Simulation summary

Within r²SCAN, an O atom (bonded to 4 In; to 3 In without the defect; 3.69 Å from the defect) at an O vacancy (charge 0; the missing O was bonded to 3 In; nearest metals In at 1.8 Å, In at 2.3 Å, In at 2.3 Å, Ga at 3.6 Å and Zn at 3.6 Å) in reduced-density amorphous InGaZnO₄ (ρ = 5.53 g cm⁻³) (remark: not checked against measurements; a learned potential made the glass; with the core hole its sign may differ) is found to have an initial-state O 1s binding-energy shift (relative to its element's mean in the defect-free film) of -0.41 eV and an initial-state O 1s binding-energy shift (relative to the same atom without the defect) of 0.28 eV.